formula  space group  case  theory  remark  result
Ga₄Al₂BP₇  R3m  Sn replacing Ga (SnGa) (site 4 of 4), substitution level 1/16  r2SCAN meta-GGA  -  unit-cell parameter a 3.797 Å; c lattice constant 65.00 Å; average distance from the dopant site to its 4 nearest neighbors 2.478 Å; change in cell volume per atom 0.911 %
clinopyroxene NaInGe₂O₆  -  neutral F interstitial defect (Fᵢ), 40-atom supercell  SCAN+rVV10  -  total magnetic moment per cell 1 μB; largest atomic spin magnetic moment 0.687 μB
Bi2Te3-type indium sesquitelluride  R3̄m  Ca replacing In (CaIn), substitution level 1/14  DFT-LDA  doubtful: the cells may differ in a second way, such as a distortion that only some of them made, so their differences needn't come from the stated change  D(E) averaged from about 0.4 eV below to about 0.4 eV above EF 0.391 states/eV per atom
Cr (elemental chromium)  Pm3̄n  substitutional Mg atom (MgCr) (14-fold site), substitution level 1/32  r2SCAN+rVV10  -  substitutional energy 2.61 eV